{"formula": "bare (0001) surface of α-Al2O3", "case": "Cl atom (bonded to B, and to Al of the surface; one of 2 alike) of intact adsorbed BCl3, at a coverage of 0.73/nm²", "xc": "PBEsol ΔSCF on r²SCAN+rVV10 geometries", "remark": "its lab check passed, but had no case like this; at best metastable, as a reacted form is lower; a bond of the surface opens", "core-level Cl 2p3/2 binding energy (from the vacuum level of the adsorbate-free surface, calibrated to one measured line) [eV]": 205.58}
{"formula": "amorphous In-Ga-Zn oxide (In:Ga:Zn = 4:1:1)", "case": "O atom (neighbours Ga at 1.94 Å (which has 4 O), Ga at 1.98 Å (3 O), In at 2.23 Å (6 O), In at 2.41 Å (5 O); 1.71 Å from the defect) at an O vacancy (charge 0; the missing O was bonded to 1 In and 2 Ga; nearest metals Ga at 1.4 Å, In at 1.9 Å, Ga at 2.0 Å, In at 3.5 Å and In at 3.6 Å), 1 eV broadening, energy scale calibrated to ZnO's measured peak", "xc": "r²SCAN with half a core hole", "remark": "not checked against measurements; a learned potential made the glass", "peak cross-section of the O K-edge absorption (1st of 2 peaks) [Mb]": 1.20, "peak cross-section of the O K-edge absorption (2nd of 2 peaks) [Mb]": 1.16}
{"formula": "5-ML MoS2 with AbA/CaC/AcA/CaC/AbA interlayer registry", "case": "site order: bottom to top, uppercase = anion", "xc": "rev-vdW-DF2", "remark": "not checked against measurements", "mean electrostatic potential at layer 2's atoms minus layer 1's (from the bottom) [mV]": 69.9, "mean electrostatic potential at layer 3's atoms minus layer 2's (from the bottom) [mV]": -0.2, "mean electrostatic potential at layer 4's atoms minus layer 3's (from the bottom) [mV]": 0.2, "mean electrostatic potential at layer 5's atoms minus layer 4's (from the bottom) [mV]": -69.9}
{"formula": "La-doped tetragonal (P42/nmc) ZrO2 with La on 6.25% of cation sites and compensating vacancies on 1.56% of O sites", "case": "epitaxial constraint: polar phase (111), biaxial strain -2%, orientation of lowest energy for this phase, 1 SQS, Zr30La2O63", "xc": "DFT-LDA", "remark": "not checked against measurements", "mean optical permittivity": 5.53}
{"formula": "thermal ALD of RuSi on Ru/Si-terminated CsCl-type RuSi(110) from Ru(Me-amd)2(CO)2, then SiH4", "case": "doses: 10 Pa for 2 s then 100 Pa for 10 s, with 5 s purges, Me-amd: N,N'-dimethylacetamidinate", "xc": "a mean-field microkinetic model on r²SCAN+rVV10//rev-vdW-DF2 (worse than guessing on published processes)", "remark": "this model missed its lab check; growth from the precursor alone may be false; the model has no sink for the precursor's carbon, so any that stays limits growth; unlimited, CVD-like growth from an endless supply of gas, off the film's composition, with solid Si3N4 favoured", "net Ru growth per cycle (400 °C) [atoms/nm²]": 0.23, "net Si growth per cycle (400 °C) [atoms/nm²]": 0.35}
{"formula": "a free-standing (101) film of 8 cation layers cut from polar orthorhombic (Pca21) ZrO2", "case": "polar axis c, with 1 × (O replaced by 2 F) on each face per 37 Å² cell, faces named by its polarization as cut", "xc": "LDA on r²SCAN+rVV10 geometries", "remark": "not checked against measurements; the film left that phase as it relaxed, and what it became depends on the search", "excess energy per surface area (mean of both faces, relative to the crystal and free HF and H2O at 0 K) [J/m²]": 0.425, "energy relative to the bulk monoclinic (P21/c) phase and free HF and H2O at 0 K [meV per cation]": 162.9, "energy change from the bare film (per O replaced by 2 F, taking up HF and giving off H2O, negative if favorable) [eV]": -3.699, "vacuum level at the polarization's positive face minus that at its negative face [eV]": 0.00}
{"formula": "RP Ba4Hf3O10", "case": "stress-free, space group I4/mmm, the ideal Ruddlesden-Popper cell's axes a ≤ b, single domain at 0 K and fixed strain", "xc": "DFT-LDA", "remark": "not checked against measurements; its symmetry isn't settled", "permittivity between fields of ±1 MV/cm (along b)": 40.9, "polarization induced by 1 MV/cm (along b) [μC/cm²]": 3.53, "energy density stored at 1 MV/cm (along b) [J/cm³]": 1.76}
{"formula": "reactant complex of the gas-phase reaction HfCp2Cl2 + Si(OH)(NH2)3 → Hf(OSi(NH2)3)CpCl2 + CpH", "case": "singlet; second reactant: a molecular model of a silanol on nitride; surface modeled: silicon nitride", "xc": "PBE0-D3(BJ)//ωB97X-D3(BJ)", "remark": "not checked against measurements", "enthalpy at 298 K relative to the separated reactants [kJ/mol]": -38.6}
{"formula": "dissociation of Al(N(CH3)2)(CH3)* into Al(CH3)* and N(CH3)2* on Al-terminated γ-TiAl(110)", "xc": "rev-vdW-DF2", "Al-N distance in the transition state (breaking bond) [Å]": 3.37, "magnitude of the transition state's imaginary frequency (rigid slab) [cm-1]": 63, "net Bader charge on the adsorbate in the transition state [e]": -0.87, "zero-point correction to the forward barrier [eV]": -0.04}
{"formula": "CH3NH2 adsorbed on Al-terminated Al3Ti(110)", "xc": "r²SCAN+rVV10//rev-vdW-DF2", "remark": "the same calculation in rev-vdW-DF2 missed its lab check on binding energies", "harmonic free energy of adsorption at 10 Pa (200 °C) [eV]": 0.10, "harmonic free energy of adsorption at 10 Pa (300 °C) [eV]": 0.34, "harmonic free energy of adsorption at 10 Pa (400 °C) [eV]": 0.58}
{"formula": "wurtzite ZnO with Ca on 33.3% of the cation sites", "case": "stress-free, one quasi-random Zn32Ca16O48 cell, lowest unconstrained path found for polarization reversal in 48 formula units", "xc": "GGA-PBEsol", "remark": "not checked against measurements", "switching barrier [meV per formula unit]": 34.0}
{"formula": "Ge(100)-(2×1), with one H on each dimer atom", "case": "ordered monolayer of the alkyne C6H10 (Ge-H* + R-C≡CH → Ge-CH=CHR*, R = butyl), 3.13 molecules per nm², 1 per cell", "xc": "r²SCAN+rVV10 on rev-vdW-DF2 geometries", "remark": "not checked against measurements", "reaction energy per molecule (from the uncoated surface and the gas, negative if favourable) [eV]": -2.27}
{"formula": "amorphous InGaZnO4 of low density (5.53 g/cm³)", "case": "Ga atom (with a share of the trapped electrons; neighbours O at 1.89, 1.90 and 1.93 Å; nearest metal Zn at 2.42 Å; 3.73 Å from the defect) at interstitial H (charge -1; as a hydroxyl; nearest metals Zn at 2.4 Å, Zn at 2.6 Å, In at 2.8 Å, Zn at 3.2 Å and In at 3.3 Å)", "xc": "r²SCAN", "remark": "not checked against measurements; a learned potential made the glass; metals trap two of the electrons, and in HSE06 such forms are almost never as stable as charge +1; without the cell's charged background, about 0.2 eV higher per unit of positive charge; with the core hole its sign may differ", "initial-state Ga 1s binding-energy shift (relative to its element's mean in the defect-free film) [eV]": -0.16, "initial-state Ga 1s binding-energy shift (relative to the same atom without the defect) [eV]": -0.01}
{"formula": "regular In–O bond near the a-Al2O3/bixbyite In2O3(001) interface", "case": "0.6 Å into the bixbyite In2O3 from interface 2, total charge 0, reaction: In-O + H2O → In-OH + H-O", "xc": "r²SCAN + harmonic transition-state theory", "remark": "one path at one site in one model; the reactants have a lower arrangement; only H's modes are counted, with one too many at the saddle; no tunnelling; not checked against measurements", "kinetic isotope effect on the forward rate, hydrogen over deuterium (at 125 °C)": 2.6, "kinetic isotope effect on the forward rate, hydrogen over deuterium (at 400 °C)": 1.7}
{"formula": "copper at the (20-21)[1-210] symmetric tilt grain boundary in hcp ruthenium", "case": "1 solute atom per 0.72 nm²", "xc": "r²SCAN", "remark": "not checked against measurements; the host has moments that may be an artifact", "free-surface segregation energy from a substitutional site in bulk Ru (negative if bound) (solute at its most stable site on either fracture surface) [eV]": -1.21}
{"formula": "the gas-phase dissociative ionization e⁻ + WH2F3 → WHF3⁺ + H + 2 e⁻", "xc": "CCSD(T)//ωB97X-D3(BJ)", "remark": "not checked against measurements", "thermochemical threshold energy at 0 K [eV]": 10.80}
{"formula": "Zr–Xe pair (neutral atoms, isolated)", "case": "unrestricted formalism, lowest electronic state obtained", "xc": "scalar-relativistic PBE0", "remark": "unlike r2SCAN's", "net number of unpaired spins (0.6 Å apart)": 2, "net number of unpaired spins (1.5 Å apart)": 2, "net number of unpaired spins (1.6 Å apart)": 2}
{"formula": "an isolated pair of neutral Rb and Xe atoms", "case": "lowest electronic state found, relative to the separate atoms", "xc": "scalar-relativistic CCSD(T)", "remark": "not checked against measurements", "interaction energy (2.6 Å apart) [eV]": 2.075, "interaction energy (2.8 Å apart) [eV]": 1.117, "interaction energy (3 Å apart) [eV]": 0.600, "interaction energy (3.25 Å apart) [eV]": 0.281, "interaction energy (3.5 Å apart) [eV]": 0.137, "interaction energy (3.75 Å apart) [eV]": 0.070}
{"formula": "bare NiAl(110) surface", "case": "N atom (bonded to 2 H and N, and to Al of the surface) of intact adsorbed N2H4, at a coverage of 1.08/nm²", "xc": "r²SCAN on r²SCAN+rVV10 geometries", "Bader charge of N (ground state) [e]": -1.02, "Bader charge of N (with the core hole, counting its charge) [e]": -1.10, "adsorbate's gain of Bader electrons with the core hole (which overstates the charge transfer)": 0.39}
{"formula": "thermal ALD of IrAl on Al/Ir-terminated IrAl(110) from IrCp(CO)2, then AlH3(N(CH3)3)", "case": "doses: 10 Pa for 2 s then 100 Pa for 10 s, with 5 s purges", "xc": "a mean-field microkinetic model on rev-vdW-DF2 (worse than guessing on published processes)", "remark": "this model missed its lab check; the model has no sink for the precursor's carbon, so any that stays limits growth; by-products leave only because the model's crowding weakens their binding; the cycles deposit an excess of the co-reactant's metal, with solid C favoured; the co-reactant alone keeps depositing its own metal", "net Al growth per cycle (200 °C) [atoms/nm²]": 1400, "net Ir growth per cycle (200 °C) [atoms/nm²]": 0.00}
{"formula": "hydroxylated m-HfO2(-111) surface (OH coverage: 2.3 nm⁻² terminal, 2.3 nm⁻² bridging)", "case": "band of the O-H stretch of hydrogen-bonded OH bonded to two Hf (one mode per cell) at the reacting site before the step O-H* + SiMe2(NMe2)2 → O-SiMe2(NMe2)* + HNMe2, A_cell = 1.3 nm²", "xc": "r²SCAN+rVV10", "remark": "such values missed their lab check in r2SCAN+rVV10", "harmonic wavenumber [cm-1]": 3112, "harmonic wavenumber with D in place of H [cm-1]": 2270}
{"formula": "unsupported (110) nanosheet of 12 cation layers taken from cubic rock-salt GaN (Fm-3m)", "case": "zero adsorbate coverage", "xc": "r²SCAN+rVV10", "remark": "the same calculation in HSE06 missed its lab check; it may have no barrier to the lower form; only metastable; the k-mesh can miss a band edge", "ionisation energy (from the bulk band edge, mean of both faces) [eV]": 5.67}
{"formula": "Mn at the Σ5 (310)[001] symmetric tilt grain boundary in fcc Rh", "case": "one solute atom per 0.91 nm²", "xc": "r²SCAN", "remark": "only its sign was checked against measurements", "Rice-Wang change in the work of separation per solute atom (negative if embrittling) (solute at its most stable site on either fracture surface) [eV]": -0.42, "change in the work of separation per area (solute at its most stable site on either fracture surface) [J/m²]": -0.07}
{"formula": "gas-phase oxidative addition of HCl to CuI to form CuHClI", "xc": "CCSD(T)//ωB97X-D3(BJ)", "remark": "the same calculation in ωB97M-V missed its lab check on activation energies; a large T1 diagnostic; its basis overbinds saddles with such heavy atoms, so the barrier is probably too low", "activation enthalpy at 298 K (from separated reactants, triplet path) [kJ/mol]": 263.9}
{"formula": "gaseous GeCl(PMe3)", "case": "name: chloro(trimethylphosphine)germanium", "xc": "ωB97M-V//ωB97X-D3(BJ)", "remark": "not checked against measurements", "adiabatic electron affinity [eV]": 0.50}
{"formula": "B-Ta2O5", "sg": "C2/c", "case": "interstitial Fe", "xc": "DD-RSH-CAM", "remark": "a lower state may be missing; less sure for a partly filled d or f shell; this method missed its lab check", "transition level above valence band (+3/+2) [eV]": 3.67, "transition level below conduction band (+3/+2) [eV]": 1.99}
{"formula": "gas-phase reaction In(NMe2)2(OiPr) → In(NMe2)(OiPr) + NMe2", "xc": "a collision-limit estimate on r²SCAN-D4//PBE0-D3(BJ)", "remark": "not checked against measurements", "log10 of an upper bound on the high-pressure rate constant in s⁻¹ (200 °C)": 0.1, "log10 of an upper bound on the high-pressure rate constant in s⁻¹ (300 °C)": 3.6, "log10 of an upper bound on the high-pressure rate constant in s⁻¹ (400 °C)": 6.0}
{"formula": "an isolated pair of neutral He and Zr atoms", "case": "lowest electronic state found", "xc": "scalar-relativistic r²SCAN", "energy of the next electron configuration found above the lowest (2.4 Å apart) [eV]": 0.21}
{"formula": "(10-13) TB in WC-type MoP", "xc": "GGA-PBEsol", "remark": "not checked against measurements", "work of separation [J/m²]": 3.91}
{"formula": "non-crystalline In–Ga–Zn oxide with [In]:[Ga]:[Zn] = 2:1:3", "case": "In atom (bonded to 6 O; to 5 O without the defect; 2.33 Å from the defect) at an O vacancy (charge +2; the missing O was bonded to 2 In, 1 Ga and 1 Zn; nearest metals In at 2.2 Å, Ga at 2.3 Å, In at 2.3 Å, Zn at 2.9 Å and Zn at 3.4 Å)", "xc": "LAK on r²SCAN geometries", "remark": "such values missed their lab check, which had only other elements; a learned potential made the glass; includes a lasting rearrangement of the glass", "quadrupole coupling C_Q of ¹¹⁵In [MHz]": 189}
{"formula": "Sr-doped antipolar orthorhombic Pbca Hf0.5Zr0.5O2 with 6.25% Sr on the cation sites and 3.12% charge-compensating O vacancies on the O sites", "case": "cell and ions relaxed to zero stress, single Hf15Zr15Sr2O62 SQS cell", "xc": "GGA-PBEsol", "remark": "not checked against measurements", "shortest edge of the pseudocubic cell [Å]": 5.010, "middle edge of the pseudocubic cell [Å]": 5.108, "longest edge of the pseudocubic cell [Å]": 5.261}
{"formula": "second intermediate in the aqueous cleavage of the Ge-O bond of Ge(OH)3-OGe(OH)3 (a cluster model of GeO2) by HF with H3O⁺", "case": "3 further explicit waters, etchant at 1 mol/L, its parts already together, associative path; at this point: adduct", "xc": "B3LYP-D4/C-PCM", "Ge-O distance (bond to the leaving group) [Å]": 2.016, "Ge-F distance (new bond) [Å]": 1.820, "angle between the new bond and the bond to the leaving group [degrees]": 178}